DFT results

Q: What does HISS give for Pt6Ni5P (Immm)?
A: The DOS within ~0.4 eV of EF is 0.239 states/eV per atom, the spin polarization around the Fermi energy is -16.12 % and the largest atomic spin magnetic moment is 1.392 μB.

Task: estimate the r2SCAN result for a neutral missing Pt atom (site 2 of 3) in La₂Pt₄ZnGa₃ (P4̄m2, No. 115) (supercell of 30 atoms).
Answer: DOS within ~0.4 eV of EF 0.577 states/eV per atom

Task: estimate the LDA result for MgZr₃C₂ (P6₃/mmc, No. 194).
Answer: DOS within ~0.4 eV of EF 0.553 states/eV per atom

Q: What does r²SCAN-L give for Sb-site Sn in In₇As₅Sb₂ (C2/m, No. 12) (substitution level 1/4)?
A: The DOS within ~0.4 eV of EF is 0.493 states/eV per atom.